Simulation summary

- gaseous Ca(O2CH)2, name: bis(formato)calcium: ωB97M-V//ωB97X-D3(BJ) Ca 4s character of the excess-electron orbital in the relaxed anion 52 %, proportion of the added electron's orbital lying outside the occupied shells of the free atoms at the optimized anion geometry 43 %, rms radius of the anion orbital holding the extra electron after geometry relaxation 3.2 Å
- ferroelectric orthorhombic (Pca2_1) Hf₀.₅Zr₀.₅O₂(001) sandwiched between short-circuited Ni(001) electrodes, tFE = 8 cation layers, ordered alloy, Ni (FCC) strained to match the FE, single domain, abrupt metal/FE interfaces, P = 0 for cubic fluorite: LDA on r2SCAN+rVV10 geometries (remark: the same calculation in r2SCAN+rVV10 missed its lab check; includes any change in the interface's bonding) change in electron Schottky barrier height on polarization reversal (P away from minus toward the electrode) -0.15 eV
- H-covered GaN(000-1), reaction Mg(C5H5)2(g) + H* → MgC5H5* + C5H6(g) (exchange with a surface group; the molecule's C atom bonds to the surface group's H atom, and the rest of the molecule stays on the surface) at a surface N atom, H on three top atoms in four, 1.05 nm² cell: transition-state theory on ωB97M-V//r2SCAN+rVV10 (remark: not checked against measurements; a lower path may exist) log10 k_int (k_int in s⁻¹, from an intermediate) at 700 °C 4.3, log10 k_int (k_int in s⁻¹, from an intermediate) at 900 °C 5.7, log10 k_int (k_int in s⁻¹, from an intermediate) at 1100 °C 6.7
- tetragonal zirconia (ZrO₂) (space group P4₂/nmc), Ar interstitial: r2SCAN with HSE06 band edges (remark: a lower state may be missing; the carriers may be the host's own; an unsure finite-size correction; the host's gap may be too narrow; the carriers probably lie mostly on the host's atoms) E(+4/+2) - E_VBM 1.48 eV, E_CBM - E(+4/+2) 4.23 eV
- amorphous In-Ga-Zn-O (In:Ga:Zn = 3:1:1), O atom (bonded to 4 In; 3.29 Å from the defect) at an O vacancy (charge 0; the missing O was bonded to 2 In and 1 Zn; nearest metals In at 1.3 Å, In at 2.2 Å, Zn at 2.8 Å, Ga at 3.2 Å and In at 3.5 Å): LAK on r2SCAN geometries (remark: such values missed their lab check; a learned potential made the glass; includes a lasting rearrangement of the glass) ¹⁷O NMR quadrupolar coupling parameter C_Q 2.40 MHz
- the reaction CN* → C* + N* on Si-terminated TiSi(210) (axes b < c < a): rev-vdW-DF2 (remark: not checked against measurements; the surface itself rearranges) reaction energy relative to isolated adsorbed species, without coadsorbate interactions -0.12 eV
- diamond (carbon), Cu at a substitutional site, charge -2, spin 1/2, about Cs symmetry, nucleus: Cu with 6 C at 1.78 to 2.49 Å, part of the defect and with the most spin: PBEsol on HSE06 geometries net unpaired spin inside the atomic Voronoi polyhedron 0.325 electrons
- cubic titanium nitride (TiN) (space group Fm-3m), substitutional Ag impurity at the N site: RPBE on r2SCAN geometries (remark: not checked against measurements) E_sol(Ag) vs. bulk Ag and N₂ 7.87 eV
- H₂SO₄-assisted Si(NH₂)₃-NHSiH₃ + H2O reaction (aqueous Si–N cleavage, silicon nitride cluster model), 3 extra explicit H2O, [preassociated etchant] = 1 M, associative mechanism: r2SCAN-D4/SMD//B3LYP-D4 (remark: this method missed its lab check) G_rel (TS4, Si-O formation, 25 °C, zero at separated reactants) -69.0 kJ/mol, relative Gibbs energy of intermediate 4 (adduct, 25 °C, separated reactants taken as zero) -104.2 kJ/mol, ΔG for forming the fifth intermediate, an adduct, from the separate reactants at 25 °C -114.7 kJ/mol, relative free energy ΔG of the adduct intermediate Int6 at 25 °C with the separated reactants taken as zero -135.1 kJ/mol, Gibbs energy of the seventh transition state relative to the separated reactants (Si-N breaks, 25 °C) -107.1 kJ/mol, ΔGPC relative to isolated reactants (T = 25 °C) -135.9 kJ/mol
- transition state for the gas-phase abstraction reaction SiH₂Cl₂ + H → SiH₂Cl + HCl, on the doublet potential energy surface: ωB97X-D3(BJ) r(Si–Cl) for the bond being broken 2.97 Å, Si–Cl Mayer BO (bond being broken) 0.25, distance between the H and Cl atoms of the bond being made 1.66 Å, Mayer bond order of the forming H-Cl bond 0.38
- hexagonal LuNiAl (space group P-62m), geometry optimized at the r²SCAN level: r2SCAN + Boltzmann transport with a constant mean free path (remark: not checked against measurements) transverse orbital magnetoresistance Δρ/ρ at Bλ = 100 T nm (averaged over three axes) 2.6 %, transverse orbital magnetoresistance Δρ/ρ at Bλ = 1000 T nm (averaged over three axes) 56 %, longitudinal orbital MR (three-axis average, field × mean free path = 100 T nm) 1.4 %, longitudinal orbital MR (three-axis average, field × mean free path = 1000 T nm) 26 %
- interstitial metal atom, Rh, in a-SiN:H with hydrogen concentration of 20 at.%, net charge 0, mean of per-cell minimum-energy sites: DD-PBE0 on r2SCAN geometries (remark: not checked against measurements; the glass is a bond-switching model; the glass settled further in some cells; the guest binds to a flaw of the glass in some cells) incorporation energy relative to an isolated Rh atom -3.02 eV
- amorphous Al₂O₃ with 7.2 OH groups/nm², C atom (bonded to 3 H and S) of intact adsorbed MeSH, surface coverage 0.90 nm⁻²: PBEsol ΔSCF on r2SCAN+rVV10 geometries (remark: its lab check passed, but had no case like this; one small patch, and a learned potential made the glass; the surface is metastable, as it has a lower form) carbon 1s ionisation energy referred to the adsorbate-free surface's vacuum level after calibration against a single measured line 291.00 eV
- cyclo-CH(CH₂CH₃)CH₂CH₂CH₂CH₂CH₂ adsorption structure on Mo(321): detailed balance with unit sticking on r2SCAN+rVV10//rev-vdW-DF2 (remark: the same calculation in rev-vdW-DF2 missed its lab check on binding energies) base-10 logarithm of the desorption rate constant in s⁻¹ at 200 °C 4.7, base-10 logarithm of the desorption rate constant in s⁻¹ at 300 °C 6.9, base-10 logarithm of the desorption rate constant in s⁻¹ at 400 °C 8.4
- pair of neutral N and Tl atoms in vacuum, lowest state found, head-on (180° c.m. scattering), c.m. energies: scalar-relativistic CCSD(T) (remark: not checked against measurements; lacks spin-orbit coupling, which matters here) distance of closest approach r0 at E = 1 eV 1.676 Å, distance of closest approach r0 at E = 3 eV 1.553 Å, distance of closest approach r0 at E = 10 eV 1.365 Å, distance of closest approach r0 at E = 30 eV 1.159 Å, distance of closest approach r0 at E = 100 eV 0.911 Å
- the gas-phase reaction Si(OMe)3(OiPr) → SiH(OMe)3 + Me2CO: transition-state theory on CCSD(T)//PBE0-D3(BJ) (remark: not checked against measurements) log10(k∞/s⁻¹) at 200 °C -20.7, log10(k∞/s⁻¹) at 300 °C -14.8, log10(k∞/s⁻¹) at 400 °C -10.6
- the product complex of the gas-phase reaction WF6 + HOSiH2OSiH2OH → W(OSiH2OSiH2OH)F5 + HF, singlet; path: proton relay through the neighboring OH; second reactant: a molecular model of a pair of neighbouring silanols; surface modeled: silica: ωB97M-V//ωB97X-D3(BJ) (remark: not checked against measurements) enthalpy at 298 K with respect to the infinitely separated reactants -51.1 kJ/mol
- low-k organosilicate glass (SiCOH) with a 1:3 CH3:Si ratio (Si₃₀C₁₀O₅₅H₃₀ supercell), reaction Si-O + HF → Si-F + H-O of one molecule with one Si-O bond, at the bond with the lowest TS energy found: r2SCAN on r2SCAN+rVV10 geometries (remark: barely checked against measurements; the glass is a bond-switching model; probably about 0.2 eV too low, to judge by coupled cluster on molecules) ETS − E(lowest state of the molecule beside the bond) 0.95 eV
- AlP (space group F-43m), Ti on Al's site at the intrinsic stacking fault on (111), charge +1, relative to its site in the bulk on the polar fault's lower-energy side: HSE06 on r2SCAN geometries (VASP) (remark: not checked against measurements; uncertain by about 0.005 eV from the potential step across the fault) segregation energy in a hexagonally stacked layer 0.4 Å from the fault centre towards the cation face 0.003 eV, site energy E_site in hexagonal (ABA) stacking at a distance of 2.8 Å from the central plane of the fault in the anion-face direction 0.034 eV, E_seg (cubic stacking, 3.6 Å from the fault midplane toward the cation face) -0.007 eV
- oxygen vacancy in amorphous indium–gallium–zinc oxide (In:Ga:Zn atomic ratio 1:3:6): HISS (remark: a learned potential made the glass; leaves out levels buried in the valence band; some of its traps are shallow in r2SCAN, and may ionise in a larger cell) standard deviation over sites of the occupied Kohn-Sham defect level, charge 0 0.53 eV
- amorphous-phase InGaZnO₄, O atom (bonded to 1 In and 2 Ga; to 1 In, 1 Ga and 1 Zn without the defect; 2.53 Å from the defect) at an O vacancy holding one H (charge -1; as H on metal; the missing O was bonded to 1 In, 2 Ga and 1 Zn; nearest metals Zn at 1.8 Å, Ga at 2.2 Å, Ga at 2.4 Å, In at 2.5 Å and Ga at 2.9 Å): r²SCAN (remark: not checked against measurements; a learned potential made the glass; it may ionize in a larger cell; metals trap two of the electrons, and in HSE06 such forms are almost never as stable as charge +1; includes a lasting rearrangement of the glass; without the cell's charged background, about 0.2 eV higher per unit of positive charge; with the core hole its sign may differ) initial-state contribution to the O 1s binding energy shift from the average over O atoms in the defect-free film 0.40 eV, defect-induced initial-state shift in the O 1s binding energy of the same atom 0.67 eV
- redox pair [Ir(OH)₃(H₂O)₃]⁺/[Ir(OH)₃(H₂O)₃]⁰ (aqueous, n = 1): LC-ωPBE-D3(BJ)/SMD//B3LYP-D4 with no outer waters and a literature proton hydration energy (remark: the same calculation in ωB97M-V/SMD missed its lab check; the method's mean absolute error on like measurements is 0.44 V) standard-state reduction potential referenced to SHE 0.52 V
- elementary step CCN* → C2* + N* on the Ni-terminated (100) surface of δ-Ni₂Si (axes b < a < c): harmonic transition-state theory on RPBE//rev-vdW-DF2 lg(k_fwd/s⁻¹) at 200 °C -9.6, lg(k_fwd/s⁻¹) at 300 °C -5.7, lg(k_fwd/s⁻¹) at 400 °C -3.0, 300 °C reverse rate constant per site at unit coverages, log10(k/s⁻¹) -2.2
- interstitial F in amorphous In-Ga-Zn oxide (In:Ga:Zn = 2:1:1), at a site where it rests at charge -1 as a fluoride ion, with F bonded to In at 2.17 Å, Zn at 2.46 Å, In at 2.48 Å, In at 2.56 Å, Fermi level at the conduction band minimum, against ½F2: HSE06 (relaxed in HSE06) (remark: a learned potential made the glass; not checked against measurements; one site in one model) defect formation energy E^f[X^q] for q = -1 -3.09 eV